compound	symmetry	case	measured	functional	remark	result
Mo1 Se3 Te1 Ti1	P3m1, trigonal	sulfur substituting for selenium (site 2 of 3), 1 of 12 replaced	-	vdW-DF3-opt2	-	substitution energy -0.4 eV
Ba1 Br2 H4 O2(0 0 1)	C2/c, monoclinic	15.2 Å thick film	-	DFT-LDA	-	computed smallest direct gap 4.153 eV
N1 Ta1(10-10)	P-62m, hexagonal	16.5 Å thick film	-	r2SCAN meta-GGA	-	average DOS within approximately ±0.2 eV of the Fermi level 0.222 states/eV per atom
Al1 Mg6 Zn1	P3m1, trigonal	neutral zinc-on-magnesium antisite defect (site 2 of 2), 72-atom simulation cell	-	r2SCAN meta-GGA	-	average DOS within approximately ±0.4 eV of the Fermi level 0.364 states/eV per atom
Ce1 O4 Sr2	Pbam, orthorhombic	-	-	DFT (PBEsol)	-	lattice parameter a 6.065 Å; b lattice parameter 10.26 Å; lattice constant c 3.594 Å
K4Bi3SbS4Se4	Cm	-	-	HSE06 hybrid DFT	-	computed E_gap 1.6 eV
Ag2Ga2Se3Po	C2	As substituting for Se (site 1 of 2), 1 in 12	-	r2SCAN meta-GGA	doubtful	net spin magnetisation per cell 0.334 Bohr magnetons; highest spin magnetic moment among all atomic sites 0.083 Bohr magnetons
wurtzite MgTe	-	calcium substituting for magnesium, 1 of 18 replaced	undoped MgTe (β, wurtzite, P63mc): band gap = 3.49 eV (direct)	DD-RSH-CAM	-	computed largest gap near E_F 3.717 eV; computed energy separation between the highest filled and lowest empty states 3.717 eV
In2 La3 Mg3 Pd1(10-10)	P-62m, hexagonal	19.8 Å thick film	-	r2SCAN meta-GGA	-	computed E_gap 0.0 eV
As2 Se1 Si1 Y4	I-4m2, tetragonal	-	-	DFT (PBEsol)	-	average DOS within approximately ±0.4 eV of the Fermi level 0.190 states/eV per atom
KN3	R-3m	(11-20) surface, 6.2 Å film	-	r2SCAN+rVV10	-	electron affinity 0.6 eV
Ca2 Pt2 Sn1	Immm, orthorhombic	-	-	N12	-	computed E_gap 0.0 eV
Bi1 Cu1 Yb1(10-10)	P6_3mc, hexagonal	4.0 Å thick film	-	MACE-MPA-0 (machine-learned potential)	-	surface energy σ 0.7 J/m²
Mo3 S8 Ti1	Pmm2, orthorhombic	neutral oxygen at an interstitial site, 24-atom simulation cell	-	r2SCAN+D3(BJ)-ATM	-	average DOS within approximately ±0.4 eV of the Fermi level 0.224 states/eV per atom
ordered Sn0.25Ge0.75O2	C2, monoclinic	bismuth substituting for germanium (site 2 of 2), 1 of 6 replaced	-	DFT (PBEsol)	-	net spin magnetisation per cell 1 Bohr magnetons; highest spin magnetic moment among all atomic sites 0.251 Bohr magnetons
Al1 O4 W1	C2/m, monoclinic	bromine substituting for oxygen (site 2 of 3), 1 of 24 replaced	-	HSE06 hybrid DFT	-	computed energy separation between the highest filled and lowest empty states 1.050 eV; highest spin magnetic moment among all atomic sites 0.209 Bohr magnetons